Calculated properties

| compound | space group | system | functional | calculated direct gap Eg,dir [eV] |
|---|---|---|---|---|
| SiN2 | Pa-3 | (001) surface, 8.9 Å film | HSE06 | 4.813 |
| Hf3ZrS2Se6 | Pm, #6 | 2D sheet, thickness of 2 layers | mTASK | 1.509 |